When Mg$_{3}$Be$_{3}$NiO$_{8}$ (space group C2/m) is calculated with MACE-MPA-0+D3(BJ) (machine-learned potential) (remark: doubtful: the cell and its end members may not have kept one structure), the alloy formation enthalpy from the Fm-3m parent compounds Mg$_{6}$NiO$_{8}$ and Be$_{6}$NiO$_{8}$ is 109.3 meV/atom.